{"formula": "a-SiBCN (8 at.% H, Si28B24N54C8H10 supercell)", "case": "reaction B-C + HBr → B-Br + H-C of one molecule with one B-C bond, at one 1.61 Å bond picked for a low transition state and for a low product, with the attacked B bonded to 2 N and 1 C, and the leaving C to 4 B at angles of 109°, 111° and 118° to the bond, with the molecule beside it, before it reacts", "xc": "r²SCAN+rVV10", "remark": "the glass is a bond-switching model", "distance from the attacked B to the leaving C [Å]": 1.61, "distance from the attacked B to the molecule's Br [Å]": 4.92, "distance from the molecule's Br to the transferred H [Å]": 1.53, "distance from the leaving C to the transferred H [Å]": 6.50}